With PET-OMAD-S (machine-learned potential), we obtain for Mg$_{2}$Ga$_{2}$PN (Imma, No. 74) (remark: doubtful: the cell and its end members may not have kept one structure) a mixing energy relative to MgGaN and MgGaP in the P4/nmm structure of 123.0 meV atom⁻¹.